First-principles data

## low-density non-crystalline InGaZnO4 (mass density 5.24 g/cm³), Zn atom (bonded to 4 O; 2.38 Å from the defect) at an O vacancy holding two H (charge +2; as one H on metal and a hydroxyl; the missing O was bonded to 2 Ga and 1 Zn; nearest metals Ga at 1.8 Å, Zn at 2.0 Å, Ga at 2.7 Å, Zn at 3.1 Å and Zn at 3.6 Å)
HSE06 on r²SCAN geometries results
remark: such values missed their lab check; a learned potential made the glass
⁶⁷Zn NMR quadrupolar coupling parameter C_Q: -31.0 MHz